Simulation summary

Q: What does HISS give for Pt$_{2}$RhSc (P4/mmm) (-1% uniaxial strain parallel to [100])?
A: The theoretical bandgap energy is 0.00 eV.

Task: estimate the HISS result for Br$_{2}$CsIn (C2/c).
Answer: theoretical bandgap energy 3.15 eV

Task: estimate the DFT-PBEsol result for BaClLaO$_{2}$ (P4mm).
Answer: theoretical bandgap energy 3.36 eV

Task: estimate the DFT-HSE06 result for Cl$_{2}$I$_{4}$Rb$_{2}$Zr (C2/m) ((001) biaxial strain, ε = +1.5%).
Answer: theoretical bandgap energy 2.97 eV